DFT-PBEsol predicts that Mo₃GaC₂ (P6₃/mmc) has a heat of formation of -0.10 eV/atom.
SevenNet-l3i5 (machine-learned potential) predicts that Zr₄GaSiC₂ (P6̄m2) has a heat of formation of -0.78 eV/atom.
DFT-r2SCAN gives Zr₃Sb₄ (I4/mmm) a heat of formation of -0.63 eV/atom.
WC gives BeZnSi2P4 (Aem2) (remark: doubtful: it includes the strain energy of another functional's geometry) a heat of formation of -0.31 eV/atom.
DFT-HSE06 predicts that Sr₄MgTe₅ (I4/mmm) has a heat of formation of -1.70 eV/atom.
DFT-PBEsol gives PbHg₂Te₃ (P3̄m1) a heat of formation of -0.15 eV/atom.
r2SCAN+D3(BJ) predicts that TaWZrS₆ (Cm) has a heat of formation of -1.24 eV/atom.
DFT-PBEsol gives Zr₆CuP₂ (P6̄2m) a heat of formation of -0.80 eV/atom.